Simulation summary

crystal & space group & system & functional & remark & result \\
\hline
Fe₅Ni₆Si & C2/m & - & DFT (PBEsol) & - & formation energy -0.2 eV per atom \\
Co₂N & Pbcn & - & r2SCAN+rVV10 & - & formation energy 0.1 eV per atom \\
Pb₂HfS₄ & Pbam & - & HSE06 hybrid DFT & - & computed energy gap 2.0 eV \\
MgGeTl2In2O8 & Cm & - & DFT (PBEsol) & doubtful & effective mass of electrons 1.36 m_0 \\
Mn₃As & Pm3̄n & - & HSE06 hybrid DFT & doubtful: it includes the strain energy of another functional's geometry & formation energy 0.7 eV per atom \\
C₁₈H₁₂N₂O₂ & C2 & - & PET-OMat-S+D3(BJ) (machine-learned potential) & without LO-TO splitting & highest optical phonon frequency at Γ 3145 cm⁻¹ \\
MgFeCu₂N & P4/mmm & - & TM & - & net magnetization 0.0 μB/atom \\
SnCd2STe2 & C2/m & - & DFT (PBEsol) & - & DOS within ~0.4 eV of EF 0.182 states/eV per atom \\
Cs₂LaYO₄ & P2/m & - & HSE06+BSE & - & optical reflectivity at a wavelength of 589 nm 11.35 %; n(589 nm) 2.016 \\
Zr₃TiSe & Pm3̄m & - & r2SCAN meta-GGA & - & DOS within ~0.2 eV of EF 0.803 states/eV per atom \\
Mn₂Co₃Al & P3̄m1 & - & SOGGA & - & volume 11 A^3/atom \\
ordered Mg₀.₂Zn₀.₈S₀.₆Se₀.₄ & R3m & - & DFT (PBEsol) & without LO-TO splitting & highest optical phonon frequency at Γ 378 cm⁻¹ \\
ordered AuN₂Te₀.₅Se₀.₅ & P1̄ & P1̄ ordering, 67% unlike pairs & PET-OMat-S+D3(BJ) (machine-learned potential) & doubtful: it relaxed to a cell whose proportions differ from the given one's by over 8% & formation energy 0.0 eV per atom \\
CsMgIrCl₆ & P312 & - & PET-MAD-S 1.6 (machine-learned potential) & - & formation energy -1.6 eV per atom \\
Nb₄O₅ & P4₂/nmc & ε_biax = -0.8% in the (110) plane & PET-OMat-S (machine-learned potential) & - & energy relative to the unstrained structure 1.909 meV atom⁻¹; mean biaxial stress (tension positive) -2.895 GPa \\
Cd₂HgSe₃ & I4/mmm & - & r2SCAN meta-GGA & - & DOS within ~0.2 eV of EF 0.315 states/eV per atom \\